{"formula": "ordered Ga0.2Al0.8As (100)", "sg": "Imm2, #44", "case": "8.0-Å-thick slab", "xc": "GGA-PBEsol", "average nearest-neighbor distance ⟨d_NN⟩ [Å]": 2.441, "film thickness measured between the outermost atomic centers [Å]": 6.547, "separation of the closest pair of atoms [Å]": 2.429}
{"formula": "HfVO4", "sg": "P21", "case": "neutral Li interstitial, 24-atom cell", "xc": "PBE0", "calculated HOMO-LUMO gap [eV]": 1.950, "net spin magnetisation per cell [μ_B]": 5, "highest spin magnetic moment among all atomic sites [μ_B]": 1.403}
{"formula": "Sn3SiGe2O12", "sg": "P2, #3", "xc": "MACE-MPA-0 (machine-learned potential)", "formation energy [eV/atom]": -1.8}
{"formula": "Ta2Mo2O11", "sg": "R-3m, #166", "case": "2D slab, thickness 1 layer", "xc": "PBE+D3(BJ)", "cleavage energy E_cl [J/m^2]": 0.5}
{"formula": "ST12 Ge", "xc": "HSE06@PBE", "calculated smallest direct gap [eV]": 0.900}
{"formula": "ordered Hf0.75Zr0.25O2", "sg": "P-42m, #111", "xc": "MS2", "calculated band gap [eV]": 4.7}
{"formula": "GaBO2S", "sg": "Ima2", "xc": "GGA-PBE", "calculated smallest direct gap [eV]": 2.175}
{"formula": "FeNiCr2O8", "case": "2D slab", "xc": "GGA-PBEsol", "average nearest-neighbor distance ⟨d_NN⟩ [Å]": 1.875, "height difference Δz between the highest and lowest atoms [Å]": 1.921, "lattice parameter a [Å]": 5.670, "lattice parameter b [Å]": 9.782, "mean separation ⟨d⟩ between nickel and its 6 closest neighbors [Å]": 1.887, "mean separation ⟨d⟩ between iron and its 6 closest neighbors [Å]": 1.873}
{"formula": "ZrTa3C4", "sg": "Pm-3m, #221", "xc": "GGA-PBEsol", "transverse acoustic velocity v_T in polycrystalline form [km/s]": 4.250, "Θ_D (elastic) [K]": 622.7}
{"formula": "NaCrS2 (11-20)", "sg": "P-3m1, #164", "case": "5.3-Å-thick slab", "xc": "GGA-PBEsol", "workfunction [eV]": 4.1}
{"formula": "BiSb3Se2Te4", "sg": "P1", "case": "neutral Te vacancy (next to 1 Bi and 5 Sb), 30-atom cell, from the pure elements", "xc": "PBE+D3", "remark": "doubtful: it includes the strain energy of another functional's geometry", "E_f [eV]": 1.6}
{"formula": "YScGaN3", "sg": "P3m1, #156", "case": "C at the N position (CN) (next to 3 Ga and 3 Y), -3% biaxial strain in the (0001) plane, 1/12 doping", "xc": "GGA-PBE", "ΔE_sub [eV]": 3.4}
{"formula": "hexagonal MoP", "xc": "GGA-PBEsol", "density of electronic states g(E) within roughly 0.2 eV on either side of the Fermi level [states/eV per atom]": 0.393, "mean carrier speed at the Fermi energy [10⁵ m/s]": 6.181}
{"formula": "RuNiSi2", "sg": "P21", "case": "(001) surface, 9.1 Å film", "xc": "GGA-PBEsol", "workfunction [eV]": 4.5}
{"formula": "HfTiSi4", "sg": "Amm2", "case": "(010) surface, 3.6 Å film", "xc": "GGA-PBE", "remark": "doubtful: it includes the strain energy of another functional's geometry", "surface energy [J/m^2]": 2.0}
{"formula": "Nb3B2 (100)", "sg": "P4/mbm, #127", "case": "9.2-Å-thick slab", "xc": "LDA", "density of electronic states g(E) within roughly 0.2 eV on either side of the Fermi level [states/eV per atom]": 0.520}
{"formula": "CdSnSi2O7", "sg": "C2, #5", "xc": "PBE+D3", "remark": "doubtful: it includes the strain energy of another functional's geometry", "formation energy [eV/atom]": -2.2}
{"formula": "Fe", "sg": "Im-3m", "case": "(001) surface, 13.8 Å film", "xc": "MACE-MPA-0 (machine-learned potential)", "surface energy [J/m^2]": 2.5, "lab value": "Fe (Im-3m): mean surface energy = 2 J/m²"}
{"formula": "ordered GaSb0.25As0.75", "sg": "P3m1, #156", "case": "neutral Sb-site vacancy (VSb), periodic cell with 32 atoms", "xc": "RPBE+D3", "remark": "doubtful", "net spin magnetisation per cell [μ_B]": 0.176, "highest spin magnetic moment among all atomic sites [μ_B]": 0.016}
{"formula": "Pd3P2S8", "sg": "P-3m1, #164", "case": "Sn at the P position (SnP), 1-in-4 replacement", "xc": "PBE0", "calculated HOMO-LUMO gap [eV]": 0.000}
{"formula": "ordered Hf0.5Zr0.25Ti0.25N", "sg": "C2/m, #12", "xc": "LDA", "density of electronic states g(E) within roughly 0.4 eV on either side of the Fermi level [states/eV per atom]": 0.369}
{"formula": "ordered Ta0.5Nb0.5P", "sg": "Cm, #8", "case": "Mo at the Nb position (MoNb) (site 1 of 2), with 25% molybdenum", "xc": "GGA-PBE", "lattice parameter a [Å]": 11.83, "lattice parameter b [Å]": 3.327, "c-axis lattice parameter [Å]": 6.667, "average nearest-neighbor distance at the 6-coordinate dopant site [Å]": 2.508, "relative change in mean atomic volume [%]": -1.274}
{"formula": "CaMg3H8", "sg": "Immm, #71", "case": "Au at the Mg position (AuMg) (site 1 of 2), 1-in-6 replacement", "xc": "r2SCAN+D3(BJ)", "ΔE_sub [eV]": 3.1}
{"formula": "CdP2", "sg": "Pna21", "case": "neutral P interstitial, 24-atom cell, Cd-rich", "xc": "PET-OMat-S (machine-learned potential)", "E_f [eV]": 1.9}
{"formula": "In2GaAs3", "sg": "I-4m2", "case": "Sn substituting for In, 10% Sn", "xc": "GGA-PBE", "calculated HOMO-LUMO gap [eV]": 0.000}
{"formula": "Sn2GeSi21", "sg": "Cmm2", "xc": "HSE06@PBE", "remark": "doubtful: the k-points may have missed a band edge, or a crossing of bands", "calculated band gap [eV]": 0.7}
{"formula": "ordered Zr0.5Ti0.5GeSi", "sg": "F222, #22", "xc": "r²SCAN", "density of electronic states g(E) within roughly 0.2 eV on either side of the Fermi level [states/eV per atom]": 0.339}
{"formula": "ordered Zr0.5Ti0.5Si (100)", "sg": "Pmn21, #31", "case": "3.7-Å-thick slab", "xc": "LDA", "surface energy [J/m^2]": 2.3}
{"formula": "Li2ZnGe2O6", "sg": "P2, #3", "xc": "r²SCAN", "m_e* [m₀]": 0.43}
{"formula": "HfSn3S4Se4", "sg": "Pm, #6", "case": "2D slab, thickness 1 layer", "xc": "PBE+D3(BJ)", "formation energy [eV/atom]": -0.6}
{"formula": "SnGeO4", "sg": "Pmn21", "case": "(010) surface, 9.3 Å film", "xc": "GGA-PBE", "EA [eV]": 6.6}
{"formula": "ScIn2AlN4", "sg": "P2/m", "xc": "GGA-PBEsol", "formation energy [eV/atom]": -0.7}